First-principles data

Task: estimate the r²SCAN+rVV10 and r²SCAN result for Ga2AlSb3 [I-4m2].
Answer: wavenumber of the most intense Raman band 218 cm⁻¹, integrated intensity of the strongest Raman line as a percentage of the total 40, scattering efficiency of the strongest Raman line 6400 ×10⁻⁹ per cm per sr, total Raman efficiency S_tot 16000 ×10⁻⁹ per cm per sr and average electronic permittivity ε_el 13.15